DFT results

| Compound | Symmetry | System | Method | Theoretical widest DOS gap near the Fermi level E_F [eV] | Theoretical highest occupied to lowest unoccupied eigenvalue gap [eV] |
|---|---|---|---|---|---|
| monoclinic GaInSe3 | C2/m, #12 | - | HSE06+D3(BJ) | 1.411 | 1.411 |
| monoclinic Ge3HfN8Si2 | C2/m, #12 | point defect C_N (next to 1 Ge, 1 Hf and 2 Si), 1 of 16 replaced | MN15-L | 0.635 | 0.635 |